Simulation summary

We ran r²SCAN on tetragonal Rb$_2$PtH$_4$ [#136] and found that its vibrational free energy at 50 K is 119 meV per atom, its vibrational free energy at 100 K is 114 meV per atom, its vibrational free energy at 200 K is 97 meV per atom, its vibrational free energy at 298 K is 74 meV per atom, its vibrational free energy at 600 K is -27 meV per atom and its vibrational free energy at 1000 K is -207 meV per atom. When tetragonal Rb$_2$V$_3$O$_8$ [#100] is calculated with r²SCAN+U, the vibrational free energy at 50 K is 67 meV per atom, the vibrational free energy at 100 K is 63 meV per atom, the vibrational free energy at 200 K is 49 meV per atom, the vibrational free energy at 298 K is 27 meV per atom, the vibrational free energy at 600 K is -77 meV per atom and the vibrational free energy at 1000 K is -268 meV per atom. We ran r²SCAN+rVV10 on SrMgTe2 [Pnma] and found that its vibrational free energy at 50 K is 21 meV per atom, its vibrational free energy at 100 K is 14 meV per atom, its vibrational free energy at 200 K is -14 meV per atom, its vibrational free energy at 298 K is -53 meV per atom, its vibrational free energy at 600 K is -218 meV per atom and its vibrational free energy at 1000 K is -496 meV per atom. We ran r²SCAN on Mg4GeSi [P4/mmm] and found that its vibrational free energy at 50 K is 40 meV per atom, its vibrational free energy at 100 K is 38 meV per atom, its vibrational free energy at 200 K is 24 meV per atom, its vibrational free energy at 298 K is 1 meV per atom, its vibrational free energy at 600 K is -112 meV per atom and its vibrational free energy at 1000 K is -320 meV per atom.